Calculated properties

| Formula | Space group | Functional | Maximum longitudinal piezoelectric coefficient e<sub>33</sub>* [C/m²] | Maximum longitudinal piezoelectric coefficient d<sub>33</sub>* [pC/N] | Highest shear-mode piezoelectric charge coefficient [pC/N] | Unsigned hydrostatic piezo coefficient d<sub>h</sub> [pC/N] | Largest longitudinal open-circuit electric field per unit uniaxial stress [mV m/N] | Highest electromechanical coupling constant K² (thickness mode) [%] |
|---|---|---|---|---|---|---|---|---|
| 57R-SiC | R3m | DFT (r2SCAN) | 0.03 | 0.1 | 0.1 | 0.0 | 0.8 | 0.0 |